Simulation summary

Compound; Space group; Functional; Formation energy from the elements [eV per atom]
Zr4CoNiGe2Si2; #8; HSE; -0.9